orthorhombic Ga4P3As (Amm2) (uniaxial [100] strain of +2.25%, laterally clamped) was studied in LDA, where its theoretical bandgap energy equals 1.11 eV. Experimentally, GaP0.75As0.25 (alloy, F-43m) has a band gap of 2.12 eV (300 K, indirect, single-crystal epitaxial film, optical measurement).
monoclinic Ge3SiO8 (C2) was studied in PBE, where its lattice parameter a equals 7.205 angstrom, its cell length b equals 7.196 angstrom, its unit-cell parameter c equals 7.203 angstrom, its mass per unit volume equals 3.325 g/cm^3, its avg. NN distance r_NN equals 1.709 angstrom and its ∠(a, c) of the conventional cell equals 90.10 degrees.